LDA gives TiHfIr2 (space group P4/mmm) a ΔEf of -0.9 eV/atom.
r2SCAN+SOC gives Hf4AsN2S (space group P-6m2) a ΔEf of -1.5 eV/atom.
HSE06 predicts that RbZnSb (space group No. 194) (remark: doubtful: it includes the strain energy of another functional's geometry) has a ΔEf of -0.5 eV/atom.
mBEEF predicts that Ca6SnPbNF (space group F-43m) has a ΔEf of -1.3 eV/atom.
HSE06 gives Ga₂AlPAs₂ (space group No. 156) a ΔEf of -0.6 eV/atom.
MACE-MPA-0 (machine-learned potential) predicts that Sn₃SiGe₃C₃ (space group No. 8) has a ΔEf of 0.5 eV/atom.
vdW-DF-cx predicts that BaCaZnIn (space group No. 216) has a ΔEf of -0.3 eV/atom.
r2SCAN+rVV10 gives WRh₂Al (space group No. 123) a ΔEf of -0.6 eV/atom.
PBEsol predicts that Na₄AgF₄Br (space group No. 8) has a ΔEf of -2.1 eV/atom.
HSE06 gives VTa5Pt2 (space group P-4m2) (remark: doubtful: it includes the strain energy of another functional's geometry) a ΔEf of -0.5 eV/atom.
BLYP predicts that LiLa₂TaS₄O₂ (space group No. 1) has a ΔEf of -2.3 eV/atom.
PBEsol predicts that Sn3GeO8 (space group R-3) has a ΔEf of -1.6 eV/atom.
SevenNet-l3i5 (machine-learned potential) predicts that Zr₂Hf₃Ir (space group No. 166) has a ΔEf of -0.3 eV/atom.
LDA predicts that AgAuSn₈ (space group No. 21) has a ΔEf of 0.0 eV/atom.
PBEsol predicts that Na₂MgCl₄ (space group No. 65) has a ΔEf of -1.9 eV/atom.
AM05 predicts that CsRbCdCa₂O₄ (space group No. 8) (remark: doubtful: it includes the strain energy of another functional's geometry) has a ΔEf of -1.7 eV/atom.
LDA predicts that CaAuAlSi₂ (space group No. 119) (remark: doubtful: it includes the strain energy of another functional's geometry) has a ΔEf of -0.5 eV/atom.
HSE06 gives Li2ZnPbO4 (space group I-42m) a ΔEf of -1.5 eV/atom.
PBEsol+D3(BJ) gives InSbS₂Se (space group No. 11) (remark: doubtful: it includes the strain energy of another functional's geometry) a ΔEf of -0.4 eV/atom.
PET-MAD-S 1.6 (machine-learned potential) predicts that ordered CsAu₃Se₁.₅S₀.₅ (space group No. 8) has a ΔEf of -0.5 eV/atom.
r2SCAN predicts that Ca₃Se₂Te (space group No. 164) has a ΔEf of -2.2 eV/atom.
PBEsol gives MgZn₂O₃ (space group No. 36) a ΔEf of -1.9 eV/atom.
HSE06 gives Hf₃C₂ (space group No. 164) a ΔEf of -0.9 eV/atom.
HSE06 predicts that Mn2InSn (space group P4/mmm) (remark: not the ground state; doubtful) has a ΔEf of 0.0 eV/atom.
PET-OMat-S+D3(BJ) (machine-learned potential) predicts that Ba₃Se₂Te (space group No. 164) has a ΔEf of -2.0 eV/atom.
MACE-MPA-0 (machine-learned potential) predicts that CoAlCu (space group No. 107) has a ΔEf of -0.2 eV/atom.
PBEsol predicts that V₄TiC₄ (space group No. 87) has a ΔEf of -0.7 eV/atom.
LDA gives ordered Hg₀.₁₂₅Zn₀.₈₇₅S₀.₇₅Te₀.₂₅ (space group No. 156) (remark: doubtful: it includes the strain energy of another functional's geometry) a ΔEf of -0.6 eV/atom.
rMS-RPBEl predicts that B₄P₃Sb (space group No. 156) has a ΔEf of -0.1 eV/atom.
SevenNet-l3i5 (machine-learned potential) gives BaSr₂S₃ (space group No. 71) a ΔEf of -2.0 eV/atom.
AM05 predicts that TaTiGe₂Si₂ (space group No. 5) (remark: doubtful: it includes the strain energy of another functional's geometry) has a ΔEf of -0.5 eV/atom.
optB88-vdW predicts that MgMoSe₄ (space group No. 15) (remark: doubtful: it includes the strain energy of another functional's geometry) has a ΔEf of -0.5 eV/atom.